At the LAK ΔSCF on r2SCAN geometries level, a Zn atom (neighbours O at 1.89, 1.89, 1.97 and 2.09 Å; nearest metal Zn at 2.74 Å) in In-Ga-Zn oxide (amorphous, 1:4:1 metal atomic ratio) (undefected host, quenched structure no. 8) (remark: not checked against measurements; a learned potential made the glass) shows a core-level Zn 2p binding-energy shift (relative to its element's mean in the defect-free film) of -0.26 eV.
According to HSE06 ΔSCF on r2SCAN geometries, a Zn atom (neighbours O at 1.87, 1.94, 1.97 and 2.03 Å; nearest metal Zn at 2.77 Å; 3.44 Å from the defect) at an O vacancy (charge +2; the missing O was bonded to 1 In and 3 Zn; nearest metals Zn at 1.9 Å, Zn at 2.1 Å, In at 2.5 Å, Zn at 2.6 Å and Zn at 3.1 Å) in In-Ga-Zn oxide (amorphous, 2:1:3 metal atomic ratio) (remark: not checked against measurements; a learned potential made the glass; without the cell's charged background, about 0.2 eV higher per unit of positive charge) has a core-level Zn 2p binding-energy shift (relative to its element's mean in the defect-free film) of -0.39 eV.
At the r2SCAN ΔSCF level, a Zn atom (neighbours O at 1.93, 1.98, 2.02 and 2.04 Å; nearest metal Zn at 2.91 Å; 2.23 Å from the defect) at interstitial H (charge +1; as a hydroxyl; nearest metals Zn at 2.2 Å, Zn at 2.5 Å, In at 2.7 Å, In at 2.8 Å and Zn at 2.8 Å) in amorphous oxide of In and Zn in the atomic ratio 1:3 (remark: not checked against measurements; a learned potential made the glass; without the cell's charged background, about 0.2 eV higher per unit of positive charge) shows a core-level Zn 2p binding-energy shift (relative to its element's mean in the defect-free film) of 0.32 eV.
At the r2SCAN ΔSCF level, the metal atom (of those within 4 Å) whose 1s level changes most at an O vacancy (charge +2) in amorphous In-Ga-Zn oxide (In:Ga:Zn = 3:1:1) (remark: not checked against measurements; a learned potential made the glass; without the cell's charged background, about 0.2 eV higher per unit of positive charge; some sites include a lasting rearrangement of the glass) shows a core-level Zn 2p binding-energy shift (relative to its element's mean in the defect-free film, mean over 8 sites where that is Zn) of 0.62 eV, a core-level Zn 2p binding-energy shift (relative to its element's mean in the defect-free film, lowest of 8 sites where that is Zn) of 0.15 eV, a core-level Zn 2p binding-energy shift (relative to its element's mean in the defect-free film, highest of 8 sites where that is Zn) of 0.99 eV, a core-level Zn 2p binding-energy shift (relative to its element's mean in the defect-free film, mean over the 3 sites where it's bonded to 3 O) of 0.74 eV and a core-level Zn 2p binding-energy shift (relative to its element's mean in the defect-free film, mean over the 5 sites where it's bonded to 4 O) of 0.54 eV.
At the PBEsol ΔSCF on HSE06 geometries level, a Zn atom (bonded to 4 O at 1.87 to 2.01 Å; 2.2 Å from the defect's centre; 2.6 Å into the amorphous In3GaZn2O8 from the interface) at an O vacancy (charge +2; 1.1 Å into the amorphous In3GaZn2O8 from the interface) in a stack of amorphous Al2O3 film on amorphous In3GaZn2O8 (remark: atoms' shifts narrowly missed their lab check; one small model of the interface; includes a wider rearrangement of the stack) shows a core-level Zn 2p binding-energy shift (relative to the mean line inside the amorphous In3GaZn2O8 without the defect) of 0.69 eV, an initial-state part of the Zn 2p shift (relative to the mean line inside the amorphous In3GaZn2O8 without the defect) of 0.59 eV and a final-state (screening) part of the Zn 2p shift (relative to the mean line inside the amorphous In3GaZn2O8 without the defect) of 0.10 eV.
According to r2SCAN ΔSCF, a Zn atom (neighbours O at 1.90, 1.94 and 2.14 Å; H at 1.62 Å; nearest metal Ga at 3.05 Å; 1.62 Å from the defect) at interstitial H (charge -1; as H on metal; nearest metals Zn at 1.6 Å, In at 1.9 Å, Zn at 2.5 Å, Ga at 3.5 Å and Ga at 3.5 Å) in amorphous InGaZnO4 (remark: not checked against measurements; a learned potential made the glass; usually not the lowest form at this charge; without the cell's charged background, about 0.2 eV higher per unit of positive charge) has a core-level Zn 2p binding-energy shift (relative to its element's mean in the defect-free film) of -0.03 eV.
At the HSE06 ΔSCF on r2SCAN geometries level, a Zn atom (neighbours O at 1.91, 1.92, 2.11 and 2.11 Å; nearest metal Ga at 2.77 Å) in amorphous Ga-Zn oxide (Ga:Zn = 1:1) (defect-free, quenched sample 4) (remark: not checked against measurements; a learned potential made the glass) shows a core-level Zn 2p binding-energy shift (relative to its element's mean in the defect-free film) of 1.11 eV.
At the r2SCAN ΔSCF level, a Zn atom (with a share of the trapped electrons; neighbours O at 1.99, 2.13 and 2.15 Å; H at 2.20 Å; nearest metal Zn at 2.53 Å; 1.63 Å from the defect) at an O vacancy holding one H (charge -1; as H on metal; the missing O was bonded to 1 In, 1 Ga and 2 Zn; nearest metals Zn at 1.6 Å, Zn at 1.8 Å, Ga at 2.2 Å, In at 2.3 Å and Zn at 2.6 Å) in In-Ga-Zn oxide (amorphous, 1:3:6 metal atomic ratio) (remark: not checked against measurements; a learned potential made the glass; it may ionize in a larger cell; metals trap two of the electrons, and in HSE06 such forms are almost never as stable as charge +1; without the cell's charged background, about 0.2 eV higher per unit of positive charge) shows a core-level Zn 2p binding-energy shift (relative to its element's mean in the defect-free film) of -0.24 eV.
According to PBEsol ΔSCF on HSE06 geometries, a Zn atom (bonded to 4 O at 1.92 to 2.19 Å; 3.3 Å from the defect's centre; 6.2 Å into the amorphous InGaZnO4 from the interface) at an O vacancy with added 2 H (charge +4; 6.0 Å into the amorphous InGaZnO4 from the interface) in a stack of amorphous SiO2 film on amorphous InGaZnO4 (remark: atoms' shifts narrowly missed their lab check; one small model of the interface; includes a wider rearrangement of the stack; an unsure alignment; the passivant doesn't stay bonded at the defect) has a core-level Zn 2p binding-energy shift (relative to the mean line inside the amorphous InGaZnO4 without the defect) of 0.54 eV, an initial-state part of the Zn 2p shift (relative to the mean line inside the amorphous InGaZnO4 without the defect) of 0.71 eV and a final-state (screening) part of the Zn 2p shift (relative to the mean line inside the amorphous InGaZnO4 without the defect) of -0.17 eV.
At the r2SCAN ΔSCF level, a Zn atom (with a share of the trapped electrons; neighbours O at 1.88 and 1.95 Å; nearest metal Zn at 2.44 Å; 2.88 Å from the defect) at an O vacancy holding one H (charge -1; as H on metal; the missing O was bonded to 4 Zn; nearest metals Zn at 1.8 Å, Zn at 1.8 Å, Zn at 2.0 Å, Zn at 2.1 Å and Zn at 2.9 Å) in amorphous oxide of In and Zn in the atomic ratio 1:2 (remark: not checked against measurements; a learned potential made the glass; it may ionize in a larger cell; metals trap two of the electrons, and in HSE06 such forms are almost never as stable as charge +1; without the cell's charged background, about 0.2 eV higher per unit of positive charge) shows a core-level Zn 2p binding-energy shift (relative to its element's mean in the defect-free film) of 0.14 eV.
According to r2SCAN ΔSCF, a Zn atom (neighbours O at 1.96, 1.97, 2.01 and 2.02 Å; nearest metal Zn at 2.75 Å; 2.35 Å from the defect) at interstitial H (charge +1; as a hydroxyl; nearest metals Zn at 2.3 Å, In at 2.6 Å, In at 2.7 Å, In at 2.7 Å and In at 2.8 Å) in amorphous In-Zn oxide (In:Zn = 2:1) (remark: not checked against measurements; a learned potential made the glass; the structure isn't a minimum in HSE06; without the cell's charged background, about 0.2 eV higher per unit of positive charge) has a core-level Zn 2p binding-energy shift (relative to its element's mean in the defect-free film) of 0.38 eV.
According to HSE06 ΔSCF on r2SCAN geometries, a Zn atom (neighbours O at 1.92, 1.98, 2.08 and 2.11 Å; nearest metal Zn at 2.87 Å) in In-Ga-Zn oxide (amorphous, 2:3:1 metal atomic ratio) (undefected host, quenched structure no. 8) (remark: not checked against measurements; a learned potential made the glass) has a core-level Zn 2p binding-energy shift (relative to its element's mean in the defect-free film) of 0.17 eV.